* Fm3̄m KF(100)/Pm3̄m SrZrO₃(100): r2SCAN+rVV10 work of separation 0.800 J/m², shortest distance across 2.27 Å, interface dipole -2.58 eV
* Fd3̄m Si(110)/Pnma YF₃(010), lattice match 2: r2SCAN+rVV10 work of separation 0.562 J/m², shortest distance across 1.71 Å, interface dipole 0.992 eV